Computed values

r2SCAN+rVV10 gives an F atom (in F4Ta; bonded to Ta, and to Ti of the surface; one of 2 alike) of reacted TaF5 (split into F4Ta (on Si and Ti) and F (on Ti)) on clean C54 TiSi₂(001) surface (areal coverage of 0.64 per square nanometer) (remark: the thin slab distorts; the surface is metastable, as it has a lower form; other products may be lower) a bond length F-Ta of 2.05 Å, a bond length F-Ti (to the surface) of 2.04 Å and a height above the adsorbate-free surface's top heavy atom of 2.1 Å.